First-principles data

r²SCAN predicts that a film of MgIn on diamond(111) has an energy per unit interface area of 2.98 J m⁻².
r²SCAN gives a film of NiSi<sub>2</sub> on CdTe(001) an energy per unit interface area of 1.07 J m⁻².